Calculated properties

HfO$_2$ on SiO$_2$ (both amorphous), O atom (bonded to 3 Hf at 2.02 to 2.11 Å; 2.0 Å from the defect's centre; 3.4 Å into the amorphous HfO2 from the interface) at an O vacancy (charge +1; spin moment 1 μB; 2.7 Å into the amorphous HfO2 from the interface) in a stack
functional: r2SCAN ΔSCF on HSE06 geometries
remark: atoms' shifts narrowly missed their lab check; one small model of the interface; the mean of any spin-split line; includes a wider rearrangement of the stack
core-level O 1s binding-energy shift (relative to the mean line inside the amorphous HfO2 without the defect): 0.53 eV

amorphous Al$_2$O$_3$ surface with an OH density of 7.2 nm⁻², reaction [C4H9O3P]H* + HfCl4 → [C4H9O3P]HfCl3* + HCl at a full inhibitor layer of butylphosphonic acid (bound by BuPO3H2 + OH* → PC4H10O3* + H2O; 5.4 per nm²), less one molecule per cell,, 1.11 nm² slab cell, gas phase at 10 Pa
functional: transition-state theory on optB88-vdW//r2SCAN+rVV10
remark: not checked against measurements; a chelated product may be lower; one patch of a glass that a learned potential made; the reference layer relaxed to a lower form; the slab has a lower form; with estimated vibrations
log10 of the reverse rate constant in s⁻¹ (250 °C): 11.3